Calculated properties

According to r²SCAN + T-matrix and Boltzmann transport, a vanadium-for-C substitution in 4H-silicon carbide (neutral defect with 3 unpaired electrons at the C k site of the 4H polytype, off-site V after relaxation (similar to a vacancy–interstitial pair), isotropic average) (remark: this method missed its lab check; leaves out scattering by the defect's spin or reorientation; rough, as it's largely extrapolated to long waves) has a phonon heat conductivity for 1 × 10²¹ defects per cubic centimeter at 300 K of 69.9 W/mK.